Simulation summary

formula & symmetry & functional & result \\
\hline
ordered Cs$_{0.5}$Rb$_{1.5}$AgP & Pm & r²SCAN+rVV10 & nearest neighbours (Ag–P) 2.44 Å; nearest neighbours (Rb–P) 3.46 Å; nearest neighbours (Rb–Rb) 3.53 Å; nearest neighbours (Cs–Rb) 3.57 Å \\
CuMn$_{2}$SnCl$_{8}$ & P2/m & r²SCAN+U & nearest neighbours (Cu–Cl) 2.36 Å; nearest neighbours (Mn–Cl) 2.49 Å; nearest neighbours (Sn–Cl) 2.75 Å \\